First-principles data

1. VNiSi in F4̄3m, (110) surface, slab thickness = 5.8 Å: GGA-PBE surface formation energy 1.96 J m⁻²
2. C40 niobium disilicide in P6₂22, (0001) surface, slab thickness = 6.6 Å: GGA-PBEsol electronic density of states near the Fermi level (within about 0.2 eV) 0.889 states/eV per atom
3. TaMoSe₄ in P6̄m2, substitutional P on the Se site (next to 3 Mo), 1 out of 16: rev-vdW-DF2 lattice parameter a 3.381 Å, c-axis length 12.76 Å, mean distance between the dopant and its 3 nearest neighbours 2.419 Å, volume change per atom -1.121 %
4. tin monoxide in Pmn2₁, sheet, 2-layer stack: DFT-LDA (remark: doubtful) harmonic mean of the directional hole effective masses 2.977 m₀